[r2SCAN+rVV10] HfO2 + 12.5 at.% Sc + 6.25 at.% W (cation basis), orthorhombic Pbca, antipolar, no applied stress, one SQS realization with cell contents Hf26Sc4W2O64: mean Bader charge of Sc = 2.14 e, mean Bader charge of Hf = 2.73 e, mean Bader charge of W = 3.14 e, mean Bader charge of O = -1.34 e